DFT results

compound & symmetry & case & theory & remark & Cauchy shear stress at 14% shear strain [GPa] & Cauchy shear stress at 17.5% shear strain [GPa] & Cauchy shear stress at 21% shear strain [GPa] & Cauchy shear stress at 24.5% shear strain [GPa] & Cauchy shear stress at 28% shear strain [GPa] & Cauchy shear stress at 29.8% shear strain [GPa] \\
\hline
rhodium & Fm3̄m, No. 225 & in shear on (110) along [001], other stresses relaxed & RPBE & past the first instability in r2SCAN & 21.3 & 24.6 & 27.0 & 28.5 & 29.1 & 28.9 \\